Computed values

DFT (PBEsol) predicts that the band of the bend of OH bonded to Ga and Si (one mode per cell) at the reacting site after the step Ga-O-H* + HfCl4 → Ga-O-HfCl3* + HCl (earlier: GaMe3 binds at O-H and loses Me as CH4, then H2O replaces the grafted group's Me with OH, releasing CH4 (twice)) on α-cristobalite SiO₂(101) surface with 4.9 single silanol groups per nm² (cell area 1.6 nm²) (remark: not checked against measurements; another conformer than in r2SCAN+rVV10; the product may have lower forms) has a per-cell infrared absorption intensity for light polarized normal to the surface of 15 km/mol.